Computed values

We ran GGA-PBEsol on Hf6Pb3C4 (P63/mmc, hexagonal) and found that its density is 13.00 g/cm³, its energy above competing phases is 39 meV/atom and its states at Fermi level is 0.42 per eV per atom.
When BiRuS (Pc) is calculated with r²SCAN, the energy of formation is -0.28 eV/atom.
When AgZn2BSe4 (I-42m, tetragonal) is calculated with r²SCAN, the energy of formation is -0.49 eV/atom.
When K(HNO3)2(NO3) (P1, triclinic) is calculated with r2SCAN+D3, the volume is 11.8 Å³/atom.